Nb₂N (space group P-31m), Si solute, chemical-potential range limited by precipitation of the pure elements or by vacancies forming spontaneously, without other compounds as competing phases by RPBE on r2SCAN geometries (remark: the same calculation in r2SCAN missed its lab check) -> Nb-rich equilibrium activation enthalpy of diffusion via V_Nb, with its most stable site as the zero of energy 5.87 eV, equilibrium activation energy for diffusion by the Nb vacancy mechanism, relative to its most stable site (N-rich limit) 3.61 eV
Nb4N3 (space group I4/mmm), dissolved Ru, rich limits set by the pure elements or spontaneous vacancies, ignoring other compounds by PBEsol on r2SCAN geometries (remark: the same calculation in r2SCAN missed its lab check) -> Nb-rich equilibrium activation enthalpy of diffusion via V_Nb, with its most stable site as the zero of energy 5.30 eV, equilibrium activation energy for diffusion by the Nb vacancy mechanism, relative to its most stable site (N-rich limit) 3.26 eV